DFT results

Formula; Space group; Case; Theory; Remark; Result
initially clean diamond(100)-(2×1) with symmetric dimers after adsorption of 11.9 H atoms per nm²; -; removal of one surface atom as CH(g), 1.01 nm² surface cell; RPBE//r2SCAN+rVV10; "not checked against measurements; an upper bound; r2SCAN+rVV10's magnetism here may be an artefact"; energy required for removal at the least strongly held site found, any ligands being taken from the surface 9.99 eV
aluminum phosphide (AlP); F4̄3m; Al-site As at the (111) ISF, q = 0, with respect to the same defect in the bulk; HSE06 on r2SCAN geometries (VASP); not checked against measurements; "relative energy of the site with local hexagonal stacking 0.4 Å from the fault midplane on the cation-face side -0.139 eV; site energy at 2.8 Å from the fault center toward the anion face (hexagonal stacking) -0.036 eV"
gaseous ZrCl3(NHMe); -; name: trichloro(methylamido)zirconium; ωB97M-V//ωB97X-D3(BJ); -; "contribution of nitrogen 2p atomic orbitals to the molecular orbital that loses an electron on vertical ionization 69 %; contribution of chlorine 3p atomic orbitals to the molecular orbital that loses an electron on vertical ionization 9 %; contribution of hydrogen 1s atomic orbitals to the molecular orbital that loses an electron on vertical ionization 9 %; contribution of zirconium 4d atomic orbitals to the molecular orbital that loses an electron on vertical ionization 8 %; RMS radius of the orbital vacated by vertical ionization 1.6 angstrom"
trivalent carbon defect bonded to three silicon atoms near the interface of SiO₂ on the polar faces of 4H-SiC; -; 0.8 Å into the 4H-SiC from interface 2, the C face, (000-1), of 4H-SiC against SiO2, total charge 0, reaction: among the atoms of C• + HCl, a step that breaks Cl-H and forms Si-Cl and O-H; r2SCAN meta-GGA; "one path at one site in one model; not checked against measurements"; "E_IS − E(DB⁰) − E(HCl, gas) 0.14 eV; relative energy of the final state (zero: separated neutral dangling bond and HCl gas molecule) 1.43 eV; E(separated products) − E(separated reactants) 2.89 eV"
4H-silicon carbide; -; interstitial fluorine atom next to carbon-site chlorine, 4H polytype, charge 0, on the C site with 4 Si at 1.88 to 1.90 Å, atom: Si with 3 C at 1.85 Å and 3 Si at 2.48 to 2.54 Å, 2.7 Å from the defect; r2SCAN meta-GGA; -; "ground-state q_Bader(Si) 1.98 e; Bader charge difference Δq of Si (defective minus pristine crystal) -0.76 e"
an isolated pair of neutral N and Na atoms; -; lowest electronic state found, relative to the separate atoms; scalar-relativistic LDA; not checked against measurements; "pair interaction energy at an interatomic distance of 1.3 Å 5.753 eV; pair interaction energy at an interatomic distance of 1.4 Å 3.763 eV; pair interaction energy at an interatomic distance of 1.5 Å 1.834 eV; pair interaction energy at an interatomic distance of 1.6 Å 0.569 eV; pair interaction energy at an interatomic distance of 1.8 Å -0.744 eV; pair interaction energy at an interatomic distance of 2 Å -1.429 eV"
amorphous InGaZnO₄ with 6.9 OH/nm²; -; "reaction [C6H6N]* + HfCl4 → Cl* + [C6H6N]HfCl3 at a full inhibitor layer of aniline (bound by aniline + OH* → C6H6N* + H2O; 4.3 per nm²), less one molecule per cell,, 1.16 nm² supercell"; HSE06-D3(BJ)//r2SCAN+rVV10; "not checked against measurements; one patch of a glass that a learned potential made; the separated products may be too high; the slab has a lower form"; overall reaction energy, separated reactants to separated products 0.50 eV
atomic Al adsorbed on Rh(111) precovered with 11.9 AlF per nm²; -; 1.01 nm² cell; optB88-vdW//rev-vdW-DF2; "the same calculation in rev-vdW-DF2 missed its lab check on clean surfaces; the layer rearranges into a higher form than its reference, and a lower one may exist; the search may have missed a lower arrangement of the layer"; "formation energy with solid elemental Al as reference 1.21 eV; ΔE_ads relative to the clean surface (positive = weaker adsorption) 2.39 eV"
aqueous [Ta(C₆H₄O₂)(OH)₃(H₂O)] complex; -; "distorted octahedral, singlet, ligand bound by 2 phenolic O; ligand, in any protonation state: catecholate"; ωB97M-V/SMD//B3LYP-D4 with no outer waters; -; "IAO-derived charge on the tantalum atom 1.99 e; intrinsic atomic orbital charge on the catecholate ligand -1.04 e; mean q_IAO per OH ligand -0.37 e; aqua ligand charge (IAO) 0.18 e; charge of the most positive hydrogen atom in the intrinsic atomic orbital basis 0.441 e"
gaseous SiH3(SH); -; name: (sulfanyl)silane; CCSD(T)//ωB97X-D3(BJ); not checked against measurements; "vertical ionization energy 10.01 eV; adiabatic IE 9.71 eV"
Al(CH₃CH(CH₂)CH₃)2(Me-amd)* → Al(CH₃CH(CH₂)CH₃)(Me-amd)* + CH₃CH(CH₂)CH₃* on the Al/Co-terminated CoAl(110) surface; -; Me-amd: N,N'-dimethylacetamidinate; harmonic transition-state theory on optB88-vdW//rev-vdW-DF2; "the same calculation in rev-vdW-DF2 missed its lab check on barriers; the program warned about an electronic state; the saddle has no imaginary mode on a rigid slab"; "log10 of the forward rate constant in s⁻¹ at 200 °C 6.8; log10 of the forward rate constant in s⁻¹ at 300 °C 7.8; log10 of the forward rate constant in s⁻¹ at 400 °C 8.4"
pristine TiN(100); -; "MoO2Cl2 adsorbed on a full inhibitor layer of 3-hexyne (bound by hexyne → C6H9* + ½ H2; 2.8 per nm²), in-plane cell area 1.78 nm², pressure of the gas 10 Pa"; transition-state theory on rev-vdW-DF2//r2SCAN+rVV10; "not checked against measurements; its electronic state is in doubt; with estimated vibrations"; log10 of the equilibrium site occupancy (fraction of sites) by the intact molecule at 400 °C, neglecting reactions 0.0
CaPt₂Ge₂; P4/nmm; -; LAK; "not checked against measurements; the lattice has imaginary phonons at 295 K in one or more functionals"; "Sharvin conductance per unit area through the (001) plane 0.169 ×10¹⁵ S/m²; Sharvin conductance per unit area through the (100) plane 0.664 ×10¹⁵ S/m²; Sharvin conductance per unit area through the (110) plane 0.665 ×10¹⁵ S/m²; Sharvin conductance per unit area through the (101) plane 0.617 ×10¹⁵ S/m²; Sharvin conductance per unit area through the (111) plane 0.639 ×10¹⁵ S/m²; ballistic conductance per area, mean over all planes 0.537 ×10¹⁵ S/m²"
nickel disilicide (NiSi₂); Fm3̄m; silicon-site tungsten; r2SCAN + defect scattering theory; "not checked against measurements; the real crystal may never be dilute in its defects"; residual resistivity per atomic percent in the dilute limit 55.1 μΩ cm per at.%
free-standing HfO₂ slab (parent phase: monoclinic P21/c, orientation: (110), cation layers: 8); -; 1 × (O → 2 F) per face per cell, cell area 38 Å²; one-shot HSE06 on r2SCAN+rVV10 orbitals and geometries; "not checked against measurements; the k-mesh can miss a band edge"; "ionization energy averaged over both surfaces 9.14 eV; χ (mean of both faces) 3.30 eV; calculated bandgap energy (counting any surface states) 5.84 eV"
antipolar Pbca ZrO₂ co-doped with 6.25% Y and 3.12% Ti on the cation sublattice and charge-compensated by 1.56% vacancies on the O sublattice; -; zero pressure, one Zr₂₉Y₂TiO₆₃ SQS; DFT (PBEsol); not checked against measurements; "pseudocubic short-axis length 5.047 angstrom; second-longest pseudocubic lattice parameter 5.073 angstrom; longest pseudocubic lattice constant 5.254 angstrom"
the fcc Rh(111) / about 20 Å of melt-quenched TaN / fcc Rh(111) junction; -; the lowest in energy of 3 small samples, listed from the bottom up, close-packed rows parallel, the two leads twinned; r2SCAN meta-GGA; a learned potential made the glass; "areal Bader charge density of the bottom Rh -5.6 e/nm²; total Bader net charge of the TaN divided by cross-sectional area 11.2 e/nm²; Bader charge per area on the upper Rh (positive = electron loss) -5.6 e/nm²"
clean Ge(001)-2x1 with its in-plane lattice constant changed by +1.5%; -; reaction PH3(g) → PH2* + H* (dissociative adsorption) at the two atoms of one dimer (bare Ge and bare Ge), 2.64 nm² surface cell; r2SCAN+rVV10; -; "P-Ge internuclear distance across the new bond in the optimized product structure 2.34 angstrom; H-Ge internuclear distance across the new bond in the optimized product structure 1.54 angstrom"
initial complex formed between AlF₃ and HCOOH in the gas phase before protolytic cleavage to Al(HCOO)F₂ and HF; -; spin multiplicity 1; ωB97X-D3(BJ); -; "r_H–F (bond formed during the reaction) 1.55 angstrom; Mayer bond order (MBO) of the H–F bond created during the reaction 0.14"
a-In-Ga-Zn-O (In:Ga:Zn = 2:1:1) containing an H_i defect; -; -; HISS; "a learned potential made the glass; not checked against measurements; some of its traps are shallow in r2SCAN, and may ionise in a larger cell"; σ over samples of E(+1/-1), each charge state at its most stable site 0.22 eV
Nb₃AsTe₃; P6₃/m; DFT-r2SCAN optimised crystal structure; HSE06 + Boltzmann transport with a constant relaxation time; "the same calculation in r2SCAN missed its lab check on Hall coefficients for a constant mean free path; so anisotropic that a polycrystal's value can lie far from the mean"; "normal Hall coefficient at 295 K (low field along a, negative for n-type conduction) -23.6 ×10⁻¹⁰ m³/C; initial slope dρ_H/dB of the ordinary Hall resistivity at 295 K for B ∥ c (negative if electron-like) -28.6 ×10⁻¹⁰ m³/C; ordinary Hall coefficient R_0 in the weak-field limit at 295 K, averaged over directions (negative for electron-like carriers) -25.3 ×10⁻¹⁰ m³/C"
CHNH adsorbed on Al/Ni-terminated NiAl(110); -; -; rev-vdW-DF2; this method missed its lab check; ΔE_form with CH₄, NH₃ and H₂ gases as the energy reference 1.47 eV
HfO₂/SiO₂ gate stack on Si(001); -; "interstitial H (charge -1; 0.9 Å into the amorphous SiO2 from the Si/SiO2 interface at the channel's upper face; nearest its centre are H at 0.0 Å, Si at 1.5 Å and O at 2.3 Å) in a stack"; PBEsol on HSE06 geometries; "atoms' shifts narrowly missed their lab check; one small model of the interface"; "initial-state Si 2p XPS shift produced by the defect at a single atomic site 3.7 Å from its center -0.55 eV; change in Si 2p binding energy on introducing the defect (initial-state model, single atom, lower in value of 2 kinds of site 3.8 Å from the defect centre) -0.37 eV; defect-induced ΔE_B(Si 2p) (initial state, one atom 3.8 Å from the defect center, higher of 2 distinct values there) -0.13 eV; initial-state O 1s XPS shift produced by the defect at a single atomic site 3.9 Å from its center -0.07 eV; initial-state Si 2p XPS shift produced by the defect at a single atomic site 3.9 Å from its center -0.26 eV; initial-state O 1s XPS shift produced by the defect at a single atomic site 4.0 Å from its center -0.29 eV"
gas-phase ion-pair formation e⁻ + ZnH(tBu) → ZnH⁻ + tBu⁺ + e⁻; -; -; ωB97M-V//ωB97X-D3(BJ); "not checked against measurements; unsure, as CCSD(T) disagrees"; thermodynamic energy threshold E_thr at 0 K 8.31 eV
ion-pair production in the gas phase (e + FeF₂ → FeF⁺ + F⁻ + e); -; -; r2SCAN-D4//ωB97X-D3(BJ); not checked against measurements; thermodynamic energy threshold E_thr at 0 K 10.76 eV
amorphous SiO2 with 4.1 Si-CH3 per nm²; -; etch step (*O)2Si(CH3)2 + H2O(g) → (*O)2Si(CH3)(OH) + CH4(g) (H2O replacing CH3), at the Si that starts bonded to O at 1.64, O at 1.65, C at 1.84 and C at 1.85 Å, whose 1.85 Å bond breaks, 1.45 nm² cell; r2SCAN+rVV10; "not checked against measurements; may include the release of crowding strain; one patch of a glass that a learned potential made; one site of one small amorphous model"; "overall reaction energy (isolated reactants to isolated products) -1.23 eV; energy of reaction from infinitely separated reactants to surface-bound products prior to desorption -1.50 eV"
interstitial Zn in amorphous Si₄O₅N₂; -; 0 charge state, average over supercells; r2SCAN meta-GGA; "not checked against measurements; a learned potential made the glass"; migration barrier over 10 Å from the lowest-energy site 2.15 eV
F-terminated Si(100)-(2×1), one F per dimer atom; -; "etch step (*Ge)2SiF2 + F2(g) → (*Ge)SiF3 + *GeF (F2 breaking the Si-Ge back bond; once the site has reacted with 1 F2; Ge in place of three of the site's Si neighbours), 1.18 nm² surface cell"; r2SCAN+rVV10; a ligand bridges two atoms, which the equation doesn't show; "equilibrium length of the newly formed Si-F bond in the optimized product structure 1.62 angstrom; equilibrium length of the newly formed Ge-F bond in the optimized product structure 1.89 angstrom"
amorphous Al₂O₃ with 7.2 OH groups/nm²; -; "surface O atom (bonded to 3 Al; accepting an H bond from O; 2.9 Å below the adsorbate-free surface's top heavy atom) beside intact adsorbed pyrrole, adsorbed at a surface density of 0.90 × 10¹⁴ per cm²"; r2SCAN+rVV10; "one small patch, and a learned potential made the glass; the surface is metastable, as it has a lower form; a bond of the surface opens"; "smallest bond length d(O–Al) 1.78 angstrom; maximum O–Al bond length 1.97 angstrom; H···acceptor distance of the hydrogen bond accepted from O 1.54 angstrom"
zinc-blende InP; F-43m; As on In's site, neutral, 1e20 defects/cm³; HSE06 (partly with r2SCAN force constants) + T-matrix and Boltzmann transport; "the same calculation in r2SCAN missed its lab check; from a small supercell, whose images affect the defect strongly"; "average phonon-defect scattering rate at 0.5 THz due to the mass difference only 0.0055 ns⁻¹; average phonon-defect scattering rate at 1 THz due to the mass difference only 0.11 ns⁻¹; average phonon-defect scattering rate at 1.5 THz due to the mass difference only 0.88 ns⁻¹; average phonon-defect scattering rate at 2 THz due to the mass difference only 6.2 ns⁻¹; average phonon-defect scattering rate at 3 THz due to the mass difference only 34 ns⁻¹"
amorphous oxide of Ga and Zn in the atomic ratio 5:1; -; O atom (bonded to 2 Ga and 2 Zn at 1.92 to 2.10 Å), undefected host, quenched structure no. 1; r2SCAN with semicore states; "such values missed their lab check; a learned potential made the glass; the sign means little, as η is near 1"; NQCC C_Q for ¹⁷O -1.70 MHz
hexagonal gallium nitride; -; gallium monovacancy next to gallium-site manganese, total magnetization (μB): 3 for q = -2, 4 for q = -3; DD-r2SCAN; such barriers missed their lab check, and real ones can be far lower; "ΔE_b for electron capture, q = -2 (classical, from potential energy curves along the configuration coordinate) 0.10 eV; electron capture barrier from Marcus theory (initial charge state -2) 0.14 eV; E_b (Marcus), hole capture, q = -3 1.29 eV"